First-principles data

With transition-state theory on r²SCAN+rVV10 (no better than guessing on published processes), we obtain for the initial uptake of isopropoxodimethylaluminium after the inhibitor aniline (100 Pa; a full layer wherever it stays) on bare W(110) versus amorphous SiO2 with 4.1 OH per nm² (precursor at 10 Pa) (remark: this method missed its lab check on sticking probabilities; first steps on ideal surfaces, not a film's selectivity; one patch of a glass that a learned potential made; the limits are for a further step that takes 1 s or no time; the reference surface relaxed to a lower form; the slab has a lower form; this approach missed its lab check on selectivity; uptake on SiO2 may be too high; uptake on W(110) is rough) a lower bound on the orders of magnitude by which uptake is faster on W(110) than on SiO₂ at 250 °C of -1.8, a lower bound on the orders of magnitude by which uptake is faster on W(110) than on SiO₂ at 350 °C of -4.7, a maximum log10 ratio of uptake rates, W(110) over SiO₂, at 250 °C (upper bound) of 0.0 and a maximum log10 ratio of uptake rates, W(110) over SiO₂, at 350 °C (upper bound) of 0.0.